Compound & Symmetry & Case & Method & Lowest ω$_{opt}$(Γ) (< 0 if imaginary) [cm⁻¹] & Mean electronic dielectric constant ε$_{∞}$ & Orientationally averaged refractive index in the long-wavelength limit \\
\hline
SrLaPSe & R3m, No. 160 & biaxially strained by +1.6% in the (0001) plane, cell otherwise fixed & DFT-r2SCAN & 88.46 & 7.133 & 2.671 \\